Simulation summary

crystal, space group, method, result, observed
Ti5O(AsO4)6, "R-3, rhombohedral", HSE06 hybrid DFT, calculated lowest direct bandgap 4.89 eV; calculated fundamental gap including spin–orbit effects 4.88 eV; ρ 3.12 g cm⁻³; energy above the lowest-energy combination of other phases -4 meV per atom, -
WTe2SO12, "P-1, triclinic", HSE06 hybrid DFT, calculated lowest direct bandgap 1.88 eV, -
Sr4W3O13, P-1, HSE06 hybrid DFT, calculated lowest direct bandgap 4.16 eV; calculated fundamental gap including spin–orbit effects 4.13 eV; ρ 5.89 g cm⁻³; energy above the lowest-energy combination of other phases 35 meV per atom, -
FrPaO3, "Pm-3m, cubic", r²SCAN+rVV10, calculated lowest direct bandgap 3.13 eV, -
CdTe, "P6422, hexagonal", HSE06 hybrid DFT, calculated lowest direct bandgap 1.08 eV, CdTe (F-43m): band gap 1.44 eV (298 K)
NiGeO4, "Pnma, orthorhombic", HSE06 hybrid DFT, calculated lowest direct bandgap 2.60 eV; calculated fundamental gap including spin–orbit effects 2.31 eV, -
MgSO4, "I41/a, tetragonal", HSE06 hybrid DFT, calculated lowest direct bandgap 7.59 eV, -
K2BaIrO4, "I-4m2, tetragonal", r2SCAN meta-GGA, calculated lowest direct bandgap 1.07 eV, -
BaCu2O(AsO4), "P212121, orthorhombic", HSE06 hybrid DFT, calculated lowest direct bandgap 3.12 eV, -
In2TiWB4O6N4, "P312, trigonal", HSE06 hybrid DFT, calculated lowest direct bandgap 2.67 eV; calculated fundamental gap including spin–orbit effects 2.48 eV, -
CuVMo3S8, "Pnma, orthorhombic", r2SCAN meta-GGA, calculated lowest direct bandgap 0.82 eV, -
KLiCu2Si4O12, "C2/m, monoclinic", HSEsol, calculated lowest direct bandgap 2.99 eV; ρ 3.40 g cm⁻³; energy above the lowest-energy combination of other phases 60 meV per atom, -
InBO3, "P-62c, hexagonal", r2SCAN meta-GGA, calculated lowest direct bandgap 3.80 eV, -
ZnTiN2, "Cc, monoclinic", HSE06 hybrid DFT, calculated lowest direct bandgap 3.20 eV, -
Cs2HgSnS4, "Pbca, orthorhombic", HSE06 hybrid DFT, calculated lowest direct bandgap 3.07 eV, -
NaAc5Se8, "I-4, tetragonal", HSE06 hybrid DFT, calculated lowest direct bandgap 2.76 eV, -